Compound  Space group  System  Method  Result  experiment
ScGaB2O6  R-3  -  MS2  calculated minimum direct band gap 5.147 eV  -
strontium lead telluride SrPb2Te3  Immm, #71  -  GW (G₀W₀@HSE06)  calculated minimum direct band gap 1.896 eV  -
strontium copper indium telluride SrCu3InTe4  Ama2, #40  -  TASK  calculated minimum direct band gap 1.469 eV  -
rhombohedral MoLu6O12  -  on the lattice of Y6MoO12  HSE  calculated minimum direct band gap 3.794 eV  -
hafnium tin platinum selenide HfSn2PtSe8  P2/m, #10  -  DFT-LDA  calculated minimum direct band gap 0.394 eV  -
ZrGeSeTe3  Cmc21  -  HSE06+D3(BJ)  calculated minimum direct band gap 1.079 eV  -
strontium bismuth tantalum oxide Sr2BiTaO6  Fm-3m, #225  -  HSE  calculated minimum direct band gap 3.325 eV  -
Ge6SnSi3C6  Pm, #6  -  rSCAN  calculated minimum direct band gap 0.500 eV  -
K2SiAsP  Ima2, #46  -1.6% uniaxial strain along [001]  HSE  calculated minimum direct band gap 2.357 eV; E(ε) − E(0) 0.734 meV/atom; uniaxial stress σ (positive in tension) -0.501 GPa  -
stibnite Sb2S3  -  -1.5% uniaxial strain along [001]  r2SCAN+D3(BJ)  calculated minimum direct band gap 1.540 eV  unstrained Sb2S3 (Pnma): smallest direct gap 1.72 eV (single crystal, direct, optical absorption)
MgCdPbHgSe4  I-4  at 1.5 GPa  GGA-PBEsol  calculated minimum direct band gap 1.660 eV  -
lithium rhodium sulfide LiRhS2  R-3m, #166  -  HSE  calculated minimum direct band gap 2.126 eV  -